crystal & symmetry & case & method & remark & result \\
\hline
rutile SnO2 & P42/mnm & vacancy of O next to interstitial H & DFT-r2SCAN & the atom fills the vacancy & transition level above valence band (+3/+1) 0.85 eV \\
B4C & Cm & N on C's site, site 2a at 0.57 0 0.92 & DFT-HSE06 & - & transition level above valence band (+1/-1) 2.71 eV; transition level below conduction band (+1/-1) 1.08 eV \\
Cu2HfSe3 & C2/m & As on Se's site, site 4i at 0.25 0 0.22 & r2SCAN with HSE06 band edges & - & transition level above valence band (0/-1) 0.04 eV; transition level below conduction band (0/-1) 1.23 eV \\
cubic Y₂O₃ & - & complex formed by a Si dopant on an Y site and a Zr dopant on an Y site & DFT-r2SCAN & - & transition level above valence band (+3/+2) -0.15 eV; transition level above valence band (+2/0) 3.61 eV; transition level above valence band (0/-1) 4.30 eV; transition level above valence band (-1/-2) 4.72 eV \\
Ba2CaC6O6N6 & R-3 & O vacancy & DD-RSH-CAM & further charges may be stable & transition level above valence band (+2/+1) 1.51 eV; transition level below conduction band (+2/+1) 6.31 eV; transition level above valence band (+1/0) 3.30 eV; transition level below conduction band (+1/0) 4.51 eV; transition level above valence band (0/-1) 6.64 eV; transition level below conduction band (0/-1) 1.17 eV \\
chalcopyrite MgSiAs₂ & - & Si interstitial & DFT-HSE06 & further charges may be stable & transition level above valence band (+2/0) 0.62 eV; transition level below conduction band (+2/0) 1.18 eV \\
Cu2 Ge1 S2 Se2 Zn1 & #31 & F dopant on a S site, Wyckoff position 2a (0, 0.34, 0.11) & DD-RSH-CAM & - & transition level above valence band (+1/-1) 1.13 eV; transition level below conduction band (+1/-1) 0.86 eV \\
Ga4 Ge1 Sb2 Te1 & #121 & Ge vacancy & r2SCAN+rVV10 with HSE06 band edges & further charges may be stable & transition level above valence band (-1/-2) 0.09 eV; transition level below conduction band (-1/-2) 0.83 eV \\
La2 O2 Te1 & #139 & Te vacancy & r2SCAN with HSE06 band edges & further charges may be stable & transition level above valence band (+2/+1) 1.62 eV; transition level below conduction band (+2/+1) 1.16 eV; transition level above valence band (+1/0) 2.17 eV; transition level below conduction band (+1/0) 0.61 eV \\
B3 O9 Rb1 Zn4 & #13 & Mn dopant on a Zn site, on the 4g position, fractional coordinates 0.21, 0.33, 0.56 & DD-RSH-CAM & - & transition level above valence band (+3/+1) 1.06 eV; transition level below conduction band (+3/+1) 6.24 eV; transition level above valence band (+1/0) 2.28 eV; transition level below conduction band (+1/0) 5.02 eV \\
Sc(TeO3)F & Pnna & Te on Sc's site & DD-RSH-CAM & - & transition level above valence band (+1/-1) 3.66 eV; transition level below conduction band (+1/-1) 2.27 eV \\
monoclinic HfO2 & P21/c & Ca on Hf's site next to interstitial F & DFT-HSE06 & Ca_Hf–F_i(-1) can rearrange into a lower defect; the host may rearrange around Ca_Hf–F_i(-1); Ca_Hf–F_i can rearrange into a lower defect & transition level above valence band (-1/-3) 2.12 eV; transition level below conduction band (-1/-3) 3.56 eV \\
beta-Si₃N₄ & #176 & C dopant on a Si site & DFT-HSE06 & C_Si(-4) can rearrange into a lower defect; some electrons of C_Si(-4) may be the host's own; C_Si(-4) may not be converged & transition level above valence band (-2/-4) 5.40 eV; transition level below conduction band (-2/-4) 0.38 eV \\
O4 Sn1 Ti1 & #8 & Sb dopant on a Sn site, Wyckoff position 2a (0.68, 0, 0.65) & r2SCAN with HSE06 band edges & - & transition level above valence band (+1/0) 3.17 eV; transition level below conduction band (+1/0) 0.50 eV \\
Au2 Ba1 O4 & #88 & La dopant on a Ba site & DFT-HSE06 & further charges may be stable & transition level above valence band (+1/0) 2.52 eV; transition level below conduction band (+1/0) 0.58 eV \\
Lu1 Nb1 O4 & #13 & O interstitial & r2SCAN with HSE06 band edges & - & transition level above valence band (+2/+1) 0.61 eV; transition level below conduction band (+2/+1) 4.36 eV; transition level above valence band (+1/0) 0.92 eV; transition level below conduction band (+1/0) 4.05 eV; transition level above valence band (0/-2) 2.53 eV; transition level below conduction band (0/-2) 2.44 eV \\